Calculated properties

| Formula | Space group | System | Method | VBM depth below vacuum [eV] |
|---|---|---|---|---|
| cubic Ra₂ZrTiO₆(211) slab | No. 225 | - | r²SCAN | 5.95 |
| TeO2 | P41212 | (100) surface | r²SCAN | 6.53 |
| cubic RhAsSe(100) slab | No. 198 | - | r2SCAN+D4 | 5.13 |
| tetragonal AgCu₂VSe₄(001) slab | No. 111 | - | r²SCAN | 4.31 |
| scacchite (MnCl2) | R-3m | (0001) surface | r2SCAN+U+rVV10 | 7.33 |
| tetragonal ZnBe₂O₃(116) slab | No. 119 | - | r²SCAN | 6.45 |
| GeSi2N2 | Cmc21 | (310) surface | r²SCAN | 5.04 |
| orthorhombic Cs₂ZnSn(100) slab | No. 63 | - | r²SCAN | 1.47 |